Computed values

| Crystal | Space group | Case | Theory | Remark | Result |
|---|---|---|---|---|---|
| cubic PbSe | #225 | cleavage fracture on (111) planes, fracture surfaces ending in Se and Pb layers respectively, originally 1.78 Å apart | r2SCAN+rVV10 on r2SCAN geometries | not checked against measurements; may depend on the slab's thickness | relaxed cleavage energy (sum over both faces, 1×1 cell) 2.15 J/m^2; unrelaxed work of separation (both surfaces combined) 2.91 J/m^2 |
| Ti2AlN | P63/mmc | cleavage on the (0001) plane, MAX-phase structure, cut between atomic planes 2.24 Å apart, with Ti outermost on one side and Al on the other | RPBE on rescaled r2SCAN geometries | not checked against measurements | relaxed cleavage energy (sum over both faces, 1×1 cell) 4.13 J/m^2; unrelaxed work of separation (both surfaces combined) 4.15 J/m^2; critical stress σ_c for rigid cleavage, estimated at the r²SCAN peak-stress opening 25.4 GPa |
| cubic AlSb | #216 | cleavage fracture on (111) planes, fracture surfaces ending in Al and Sb layers respectively, originally 2.67 Å apart | r²SCAN | not checked against measurements; the clean faces are a reconstruction, which may need heat to form; may depend on the slab's thickness | relaxed cleavage energy (sum over both faces, 1×1 cell) 2.07 J/m^2 |
| cubic GaP | #216 | cleavage fracture on (111) planes, stepped fracture surface, in-plane cell vectors of 7.71 and 7.71 Å at 60° to each other | r²SCAN | not checked against measurements; may depend on the slab's thickness | work of cleavage into two relaxed surfaces with the energetically most favourable structure found at the r2SCAN level 2.32 J/m^2 |
| cubic Cu | #225 | (100) cleavage through a layer of substitutional Li on Cu sites, Γ_Li = 3.92 nm⁻² (1 per 4 primitive 2D cells), cell charge q = 0, cleaved between atomic planes spaced by 1.79 Å | r²SCAN | not checked against measurements | relaxed work of separation W_sep (both surfaces combined) 3.08 J/m^2 |
| cubic BP | #216 | cleavage fracture on (100) planes, fracture surfaces ending in P and B layers respectively, originally 1.13 Å apart | r²SCAN | not checked against measurements; may depend on the slab's thickness | relaxed cleavage energy (sum over both faces, 1×1 cell) 7.39 J/m^2; unrelaxed work of separation (both surfaces combined) 7.80 J/m^2; unrelaxed work of separation per bond broken 2.50 eV |
| hexagonal Ru | #194 | (0001) cleavage through a layer of substitutional Zr on Ru sites, Γ_Zr = 3.95 nm⁻² (1 per 4 primitive 2D cells), cell charge q = 0, cleaved between atomic planes spaced by 2.13 Å | RPBE on rescaled r2SCAN geometries | not checked against measurements | relaxed work of separation W_sep (both surfaces combined) 4.35 J/m^2 |
| tetragonal Al₃Zr | #139 | cleavage fracture on (001) planes, D0₂₃ structure, cleaved between planes 2.14 Å apart, 1 Al per cell outermost on one face and 2 Al per cell on the other | r²SCAN | not checked against measurements; r2SCAN probably overstates the clean faces' magnetism | relaxed cleavage energy (sum over both faces, 1×1 cell) 3.39 J/m^2; unrelaxed work of separation (both surfaces combined) 3.46 J/m^2; σ_max of the rigid traction–separation curve 21.2 GPa; displacement jump at peak traction 0.67 Å; unrelaxed work of separation per bond broken 0.43 eV |
| cubic NiSi₂ | #225 | cleavage fracture on (100) planes, C1 fluorite lattice, split at a 1.35 Å interlayer gap into silicon-terminated and nickel-terminated halves | r²SCAN | not checked against measurements | relaxed cleavage energy (sum over both faces, 1×1 cell) 3.50 J/m^2; unrelaxed work of separation (both surfaces combined) 3.94 J/m^2; σ_max of the rigid traction–separation curve 26.6 GPa; displacement jump at peak traction 0.53 Å; unrelaxed work of separation per bond broken 0.59 eV |
| cubic MgO | #225 | cleavage fracture on (211) planes, interlayer spacing 0.86 Å at the cut, mixed Mg/O termination on both faces | r²SCAN | not checked against measurements; the clean faces are a reconstruction, which may need heat to form | relaxed cleavage energy (sum over both faces, 1×1 cell) 6.28 J/m^2 |
| KTaO3 | Pm-3m | cleavage on the (100) plane, cubic perovskite structure, with a stepped cut in a cell of 5.64 × 5.64 Å | r²SCAN | not checked against measurements; may depend on the slab's thickness | work of cleavage into two relaxed surfaces with the energetically most favourable structure found at the r2SCAN level 2.41 J/m^2 |
| cubic Mo | #229 | (100) cleavage through a layer of substitutional In on Mo sites, Γ_In = 2.52 nm⁻² (1 per 4 primitive 2D cells), cell charge q = 0, cleaved between atomic planes spaced by 1.58 Å | r2SCAN+rVV10 on r2SCAN geometries | not checked against measurements; r2SCAN probably overstates the clean faces' magnetism | relaxed work of separation W_sep (both surfaces combined) 6.28 J/m^2 |
| hexagonal ZnS | #186 | cleavage fracture on (0001) planes, wz, cut across a 2.34 Å interplanar spacing, Zn/S terminations on opposite sides | HSE06 on r2SCAN geometries | not checked against measurements; may depend on the slab's thickness | relaxed cleavage energy (sum over both faces, 1×1 cell) 3.23 J/m^2 |
| orthorhombic TiSi | #62 | cleavage fracture on (010) planes, FeB-type, b < c < a, cut at an interlayer spacing of 1.82 Å, Ti+Si termination on each side | PBEsol on rescaled r2SCAN geometries | not checked against measurements | relaxed cleavage energy (sum over both faces, 1×1 cell) 4.39 J/m^2; unrelaxed work of separation (both surfaces combined) 4.73 J/m^2; critical stress σ_c for rigid cleavage, estimated at the r²SCAN peak-stress opening 34.4 GPa |
| cubic Ir | #225 | (111) cleavage through a layer of substitutional Sc on Ir sites, Γ_Sc = 3.91 nm⁻² (1 per 4 primitive 2D cells), cell charge q = 0, cleaved between atomic planes spaced by 2.22 Å | r²SCAN | not checked against measurements | relaxed work of separation W_sep (both surfaces combined) 4.86 J/m^2 |
| tetragonal Bi₂O₂Se | #139 | cleavage fracture on (001) planes, anti-ThCr2Si2-type structure, a cut that shares one atomic plane's atoms between the two sides, with O outermost on both sides | HSE06 on r2SCAN geometries | not checked against measurements; the clean faces are a reconstruction, which may need heat to form; may depend on the slab's thickness | relaxed cleavage energy (sum over both faces, 1×1 cell) 2.21 J/m^2 |
| IrSi | Pnma | cleavage on the (100) plane, MnP-type structure, axes b < a < c, with a stepped cut in a cell of 6.50 × 7.06 Å at 63° | RPBE on rescaled r2SCAN geometries | not checked against measurements | work of cleavage into two relaxed surfaces with the energetically most favourable structure found at the r2SCAN level 4.37 J/m^2 |
| hexagonal CdSe | #186 | cleavage fracture on (101̄0) planes, hexagonal wurtzite, split between atomic layers originally 2.50 Å apart, Cd and Se in both surface layers | HSE06 on r2SCAN geometries | not checked against measurements | relaxed cleavage energy (sum over both faces, 1×1 cell) 0.575 J/m^2 |
| cubic ScN | #225 | cleavage fracture on (110) planes, stepped cleavage surface, 4.50 Å × 6.36 Å surface cell | PBEsol on rescaled r2SCAN geometries | not checked against measurements | work of cleavage into two relaxed surfaces with the energetically most favourable structure found at the r2SCAN level 4.18 J/m^2 |
| cubic BeSe | #216 | cleavage fracture on (111) planes, stepped fracture surface, in-plane cell vectors of 7.31 and 7.31 Å at 60° to each other | HSE06 on r2SCAN geometries | not checked against measurements; may depend on the slab's thickness | work of cleavage into two relaxed surfaces with the energetically most favourable structure found at the r2SCAN level 1.566 J/m^2 |
| cubic Nb | #229 | cleavage fracture on (211) planes, stepped cleavage surface, 2.86 Å × 9.34 Å surface cell | r2SCAN+rVV10 on r2SCAN geometries | not checked against measurements; r2SCAN probably overstates the clean faces' magnetism | work of cleavage into two relaxed surfaces with the energetically most favourable structure found at the r2SCAN level 5.44 J/m^2 |
| orthorhombic NiGe | #62 | cleavage fracture on (001) planes, MnP structure, setting with c > a > b, interlayer spacing 1.00 Å at the cut, Ge termination on both surfaces | r2SCAN+rVV10 on r2SCAN geometries | not checked against measurements | relaxed cleavage energy (sum over both faces, 1×1 cell) 3.71 J/m^2; unrelaxed work of separation (both surfaces combined) 3.95 J/m^2; critical stress σ_c for rigid cleavage, estimated at the r²SCAN peak-stress opening 24.4 GPa |
| Rh | Fm-3m | cleavage through a sheet of Ti on Rh sites in the (111) plane, 4.0 Ti per nm² or 1 per 4 primitive cells of the plane, neutral cell, cut between atomic planes 2.19 Å apart | r²SCAN | not checked against measurements; r2SCAN probably overstates the clean faces' magnetism | relaxed work of separation W_sep (both surfaces combined) 4.77 J/m^2 |
| hexagonal Si₃N₄ | #176 | cleavage fracture on (112̄1) planes, β-Si3N4-type structure, a corrugated cut whose sides interlock by 0.52 Å, with Si outermost on both sides | r²SCAN | not checked against measurements; a lower structure may be missing; may depend on the slab's thickness | relaxed cleavage energy (sum over both faces, 1×1 cell) 5.95 J/m^2 |